## Ta₂Mo₃(0001) surface (space group R3̄m), 9.3 Å thick film
PET-OMat-S (machine-learned potential) results
surface energy: 3.19 J/m²

## AcZn₂VN₄(100) surface (space group I4̄2m), 10.7 Å thick film
DFT (r2SCAN) results
surface energy: 1.34 J/m²

## Cd₃ZnSTe₃(112̄0) surface (space group R3m), 6.6 Å thick film
r2SCAN+D3(BJ)-ATM+SOC results
remark: doubtful: it includes the strain energy of another functional's geometry
surface energy: 0.38 J/m²

## Hf₃Ti₃GeSi₂(101̄0) surface (space group P6̄2m), 6.0 Å thick film
hybrid DFT (HSE06) results
remark: doubtful: it includes the strain energy of another functional's geometry
surface energy: 2.66 J/m²

## Ta₄W₃(010) surface (space group Cm), 6.4 Å thick film
PET-OMAD-S (machine-learned potential) results
surface energy: 3.50 J/m²

## MgAgF4 (space group P21/c), (001) surface, 8.1 Å film
DFT (r2SCAN) results
surface energy: 0.60 J/m²

## ScNb2Si2 (space group P4/mbm), (100) surface, 6.9 Å film
r2SCAN+D3(BJ)-ATM results
surface energy: 2.89 J/m²

## Co3Zn (space group P-6m2), (11-20) surface, 5.0 Å film
hybrid DFT (HSE06) results
remark: doubtful: it includes the strain energy of another functional's geometry
surface energy: 1.39 J/m²

## ZrCoGe (space group Pnma), (010) surface, 9.7 Å film
MACE-MPA-0 (machine-learned potential) results
surface energy: 2.07 J/m²

## Hf₄MoPd(101) surface (space group P4/mmm), 9.4 Å thick film
r2SCAN+SOC results
remark: doubtful: it includes the strain energy of another functional's geometry
surface energy: 2.26 J/m²

## Cs₂HfCl₄Br₂(110) surface (space group C2/m), 12.7 Å thick film
revTPSS results
remark: doubtful: it includes the strain energy of another functional's geometry
surface energy: 0.08 J/m²

## Hf₄C₂AsSe(112̄0) surface (space group P6̄m2), 5.1 Å thick film
PET-OMAD-S (machine-learned potential) results
surface energy: 2.33 J/m²

## SrAgCu₂Sb₂(101̄0) surface (space group P3̄m1), 15.2 Å thick film
r2SCAN+SOC results
remark: doubtful: it includes the strain energy of another functional's geometry
surface energy: 0.73 J/m²

## lithium hexafluorophosphate(001) surface (space group Fm3̄m), 14.6 Å thick film
optB88-vdW results
remark: doubtful: it includes the strain energy of another functional's geometry
surface energy: 0.23 J/m²

## MgCdSeTe(010) surface (space group Cc), 17.6 Å thick film
optB86b-vdW results
remark: doubtful: it includes the strain energy of another functional's geometry
surface energy: 0.44 J/m²

## Au₆AgIn₂(100) surface (space group P4₂/mnm), 4.4 Å thick film
DFT (r2SCAN) results
surface energy: 0.90 J/m²